DFT results

1. 4H-SiC with a nitrided SiO₂ dielectric on its polar faces, C atom (bonded to 4 Si at 1.85 to 2.00 Å; 2.0 Å from the defect's centre; 1.3 Å into the 4H-SiC from the interface at the Si face (0001) of 4H-SiC) at a Si dangling bond (backed by three C) (charge -1; 0.5 Å into the 4H-SiC from the interface at the Si face (0001) of 4H-SiC) in a stack: HSE06 (remark: one small model of the interface) intrinsic-atomic-orbital (IAO) charge of C (ground state) -1.05 e